First-principles data

When TlInZnSiTe₄ in I222 is calculated with SevenNet-0 (machine-learned potential) (remark: doubtful: the cell and its end members may not have kept one structure), the formation energy referenced to the I4̄2m phases of Tl₂ZnSiTe₄ and In₂ZnSiTe₄ is -0.567 meV atom⁻¹.